{"formula": "Ca2CoRh2Ir2B4", "sg": "Fmmm", "case": "193Ir Mössbauer spectrum", "xc": "r2SCAN", "isomer shift (IS) at the Ir site relative to Ir metal [mm/s]": 0.03}
{"formula": "ZrNiIrZn", "sg": "I-4m2", "case": "Mössbauer signal from 193Ir nuclei", "xc": "r2SCAN", "isomer shift (IS) at the Ir site relative to Ir metal [mm/s]": 0.85}
{"formula": "FeRh6Ir", "sg": "P4/mmm", "case": "193Ir Mössbauer spectrum", "xc": "r2SCAN", "isomer shift (IS) at the Ir site relative to Ir metal [mm/s]": 0.78}
{"formula": "CaTi2IrO8", "sg": "Cmmm", "case": "Mössbauer signal from 193Ir nuclei", "xc": "r2SCAN", "isomer shift (IS) at the Ir site relative to Ir metal [mm/s]": 0.64}
{"formula": "YIr2PdB", "sg": "P4/mmm", "case": "Mössbauer signal from 193Ir nuclei", "xc": "r2SCAN", "isomer shift (IS) at the Ir site relative to Ir metal [mm/s]": -0.22}
{"formula": "Mg3IrZn8", "sg": "R3m", "case": "193Ir Mössbauer spectrum", "xc": "r2SCAN", "isomer shift (IS) at the Ir site relative to Ir metal [mm/s]": -1.60}
{"formula": "MgIrZn4", "sg": "P6/mmm", "case": "Mössbauer signal from 193Ir nuclei", "xc": "r2SCAN", "isomer shift (IS) at the Ir site relative to Ir metal [mm/s]": -0.72}
{"formula": "TiIrPtZn", "sg": "F-43m", "case": "Mössbauer signal from 193Ir nuclei", "xc": "r2SCAN", "isomer shift (IS) at the Ir site relative to Ir metal [mm/s]": 0.38, "quadrupole splitting ΔEQ of Ir [mm/s]": 0.00}
{"formula": "ScRh6Ir", "sg": "P4/mmm", "case": "Mössbauer signal from 193Ir nuclei", "xc": "r2SCAN", "isomer shift (IS) at the Ir site relative to Ir metal [mm/s]": 0.74}
{"formula": "CaIr2Al9", "sg": "I4_1/amd", "case": "Mössbauer signal from 193Ir nuclei", "xc": "r2SCAN", "isomer shift (IS) at the Ir site relative to Ir metal [mm/s]": 0.50}
{"formula": "La5IrSi2", "sg": "Pnma", "case": "193Ir Mössbauer spectrum", "xc": "r2SCAN", "isomer shift (IS) at the Ir site relative to Ir metal [mm/s]": 3.06}
{"formula": "ScIr3Ge7", "sg": "R-3c", "case": "193Ir Mössbauer spectrum", "xc": "r2SCAN", "isomer shift (IS) at the Ir site relative to Ir metal [mm/s]": -0.22}
{"formula": "Ba3Ir4Si16", "sg": "I4/mmm", "case": "Mössbauer signal from 193Ir nuclei", "xc": "r2SCAN", "isomer shift (IS) at the Ir site relative to Ir metal [mm/s]": 0.89}
{"formula": "Cs2LiIrBr6", "sg": "P-3m1", "case": "Mössbauer signal from 193Ir nuclei", "xc": "r2SCAN+rVV10", "isomer shift (IS) at the Ir site relative to Ir metal [mm/s]": -2.04}
{"formula": "Ti5Ni4Ir", "sg": "P4/mmm", "case": "Mössbauer signal from 193Ir nuclei", "xc": "r2SCAN", "isomer shift (IS) at the Ir site relative to Ir metal [mm/s]": 1.37}
{"formula": "Na2SnIr2S6", "sg": "C2/m", "case": "193Ir Mössbauer spectrum", "xc": "r2SCAN", "isomer shift (IS) at the Ir site relative to Ir metal [mm/s]": -0.88}